rhombohedral B₅PAs₃Sb (R3m), +1% biaxial (0001) strain at constant perpendicular cell length | r2SCAN | mean distance to the nearest neighbour: 2.062 Å | shortest distance from P to its first shell of neighbours: 1.956 Å | longest distance from P to its first shell of neighbours: 2.087 Å
tetragonal Ni-Pt-Al compound NiPtAl₂ (P4/mmm), [100], [001] shear strain component = +4.5% | r2SCAN | mean distance to the nearest neighbour: 2.528 Å | shortest distance from Ni to its first shell of neighbours: 2.528 Å | longest distance from Ni to its first shell of neighbours: 3.204 Å
Mn2Cu3 (I4/mmm), on the lattice of Mn2Au3 | r2SCAN | mean distance to the nearest neighbour: 2.765 Å | mean distance from the Cu site to its 10 nearest neighbours: 2.820 Å
tetragonal platinum copper phosphide (Pt₅CuP) (P4/mmm), uniaxial [100] strain of +2.4%, laterally clamped | r2SCAN | mean distance to the nearest neighbour: 2.536 Å | shortest distance from Cu to its first shell of neighbours: 2.772 Å | longest distance from Cu to its first shell of neighbours: 2.821 Å
tetragonal Ba₂OSe (P4/nmm) | HSE06 (remark: doubtful: two programs disagree under PBEsol) | mean distance to the nearest neighbour: 2.729 Å | lattice constant c: 9.727 Å
cubic Zr-Ru-Os-Al compound ZrRuOsAl (F-43m), at the lattice parameters of ZrRuFeAl | PBEsol | mean distance to the nearest neighbour: 2.650 Å | mean distance from the Os site to its 8 nearest neighbours: 2.650 Å
TiNb2 (Cmcm), +2% biaxial strain in the (100) plane, other dimensions held | r2SCAN | mean distance to the nearest neighbour: 2.738 Å | shortest distance from Ti to its first shell of neighbours: 2.804 Å | longest distance from Ti to its first shell of neighbours: 3.342 Å
cubic V-Mn-Fe-Ga compound VMnFeGa (F-43m), uniaxial [111] strain of +3.6%, laterally clamped | PBEsol | mean distance to the nearest neighbour: 2.469 Å | shortest distance from Mn to its first shell of neighbours: 2.468 Å | longest distance from Mn to its first shell of neighbours: 2.564 Å
tetragonal barium titanium niobium oxide (Ba₂TiNbO₆) (P4/mmm), [100], [001] shear strain component = +3.38% | r2SCAN | mean distance to the nearest neighbour: 2.173 Å | shortest distance from O to its first shell of neighbours: 2.024 Å | longest distance from O to its first shell of neighbours: 2.027 Å
orthorhombic Ag-Cu-Ni-Sn compound AgCu₄NiSn₂ (Pmm2), uniaxial [010] strain of -3%, laterally clamped | r2SCAN | mean distance to the nearest neighbour: 2.585 Å | shortest distance from Ag to its first shell of neighbours: 2.658 Å | longest distance from Ag to its first shell of neighbours: 2.951 Å
trigonal Co-Pd compound Co₅Pd (P-3m1), at the lattice parameters of Ir₅Pd | r2SCAN | mean distance to the nearest neighbour: 2.672 Å | mean distance from the Co site to its 12 nearest neighbours: 2.716 Å
rhombohedral tantalum chromium sulfide (TaCr₃S₈) (R-3m), 120° magnetically ordered state | PBEsol | mean distance to the nearest neighbour: 2.348 Å
cubic W-Cr-Mn compound W₂CrMn (Fm-3m), at the lattice parameters of Nb₂CrMn | r2SCAN | mean distance to the nearest neighbour: 2.656 Å | mean distance from the W site to its 8 nearest neighbours: 2.656 Å
orthorhombic gold cadmium tin sulfide (Au₂CdSnS₄) (Pmn2₁), at the lattice parameters of Au₂CdGeS₄ | r2SCAN | mean distance to the nearest neighbour: 2.381 Å | mean distance from the Sn site to its 4 nearest neighbours: 2.412 Å
monoclinic tin platinum selenide (SnPt₃Se₈) (C2/m), [010], [100] shear strain component = +1.12% | r2SCAN+D3(BJ) | mean distance to the nearest neighbour: 2.530 Å | shortest distance from Se to its first shell of neighbours: 2.516 Å | longest distance from Se to its first shell of neighbours: 2.694 Å
orthorhombic Y-Sn compound YSn₂ (Cmcm), +2.4% biaxial (001) strain at constant perpendicular cell length | r2SCAN | mean distance to the nearest neighbour: 3.099 Å | shortest distance from Y to its first shell of neighbours: 3.203 Å | longest distance from Y to its first shell of neighbours: 3.547 Å
γ-TaNO, [100], [010] shear strain component = +0.75% | r2SCAN | mean distance to the nearest neighbour: 1.947 Å | shortest distance from O to its first shell of neighbours: 1.915 Å | longest distance from O to its first shell of neighbours: 1.979 Å
Pb2Hg2S3Te (Pmmm), on the lattice of Cd2Hg2S3Te | r2SCAN | mean distance to the nearest neighbour: 2.769 Å | mean distance from the Pb site to its 6 nearest neighbours: 2.833 Å
Tl2CdSiS4 (I-42m), on the lattice of Tl2CdGeS4 | r2SCAN | mean distance to the nearest neighbour: 2.481 Å | mean distance from the Si site to its 4 nearest neighbours: 2.151 Å
tetragonal Nb-Cu compound Nb₇Cu (I4/mmm), [001], [100] shear strain component = +3.6% | r2SCAN | mean distance to the nearest neighbour: 2.763 Å | shortest distance from Cu to its first shell of neighbours: 2.780 Å | longest distance from Cu to its first shell of neighbours: 2.849 Å
Pt5NiSi6 (C2/m), on the lattice of Co5NiSi6 | PBEsol | mean distance to the nearest neighbour: 2.325 Å | mean distance from the Pt site to its first shell of neighbours: 2.538 Å
NbIrSi (F-43m), on the lattice of NbIrGe | HSE06 | mean distance to the nearest neighbour: 2.582 Å | mean distance from the Si site to its 4 nearest neighbours: 2.582 Å
trigonal Ru-Co-Ag-Al compound RuCoAg₂Al₆ (P3m1), -3.6% biaxial (10-10) strain at constant perpendicular cell length | r2SCAN | mean distance to the nearest neighbour: 2.420 Å | shortest distance from Al to its first shell of neighbours: 2.367 Å | longest distance from Al to its first shell of neighbours: 2.794 Å
Ga5AlP4Sb2 (P3m1), on the lattice of Ga5AlAs4Sb2 | r2SCAN | mean distance to the nearest neighbour: 2.466 Å | mean distance from the P site to its 4 nearest neighbours: 2.474 Å
tetragonal Cu-Pb compound Cu₈Pb (I4/mmm), at the lattice parameters of Cu₈Ge | r2SCAN | mean distance to the nearest neighbour: 2.426 Å | mean distance from the Pb site to its 12 nearest neighbours: 2.639 Å
rock salt tantalum(IV) carbide, -3.6% biaxial (111) strain at constant perpendicular cell length | r2SCAN | mean distance to the nearest neighbour: 2.178 Å | shortest distance from Ta to its first shell of neighbours: 2.178 Å | longest distance from Ta to its first shell of neighbours: 2.178 Å
InAlAs2 (P3m1), -3% biaxial strain in the (11-20) plane, other dimensions held | HSE06 | mean distance to the nearest neighbour: 2.450 Å | shortest distance from As to its first shell of neighbours: 2.403 Å | longest distance from As to its first shell of neighbours: 2.580 Å
NbMnFe (Imma), +2% uniaxial strain along [100], other dimensions held | r2SCAN | mean distance to the nearest neighbour: 2.513 Å | shortest distance from Mn to its first shell of neighbours: 2.382 Å | longest distance from Mn to its first shell of neighbours: 2.389 Å
monoclinic cobalt platinum nickel silicide (CoPtNi₆Si₈) (Pm), -3% biaxial (001) strain at constant perpendicular cell length | r2SCAN | mean distance to the nearest neighbour: 2.241 Å | shortest distance from Ni to its first shell of neighbours: 2.224 Å | longest distance from Ni to its first shell of neighbours: 2.727 Å
monoclinic tritin tetraoxide (P2₁/c), uniaxial [001] strain of +1.5%, laterally clamped | r2SCAN+rVV10 | mean distance to the nearest neighbour: 2.076 Å | shortest distance from O to its first shell of neighbours: 2.075 Å | longest distance from O to its first shell of neighbours: 2.122 Å
Rb2SnBrI3 (I4mm), on the lattice of Cs2SnBrI3 | HSE06 | mean distance to the nearest neighbour: 3.221 Å | mean distance from the Rb site to its first shell of neighbours: 4.086 Å
orthorhombic W-Co-Ru-Pt compound W₅CoRu₅Pt (Imm2), at the lattice parameters of Nb₅CoRu₅Pt | r2SCAN | mean distance to the nearest neighbour: 2.590 Å | mean distance from the W site to its first shell of neighbours: 2.758 Å